With r²SCAN ΔSCF on r²SCAN+rVV10 geometries, we obtain for a surface Hf atom (bonded to 6 O, and to 2 F of the adsorbate; 1.3 Å below the adsorbate-free surface's top heavy atom) beside the adsorbed product of the step MoF6 → MoF5* + F* on HfO₂(1̄11) (monoclinic, clean surface) (areal coverage of 0.76 per square nanometer) (remark: its lab check passed, but had no case like this; the product may have lower forms; less sure for a transition metal in a compound) a Hf 4f7/2 core-level shift with respect to the substrate line of 0.28 eV, a Hf 4f7/2 CLS in the initial-state approximation, relative to the substrate peak of 0.15 eV and a final-state relaxation term in BE(Hf 4f7/2) − BE(substrate Hf 4f7/2) of 0.13 eV.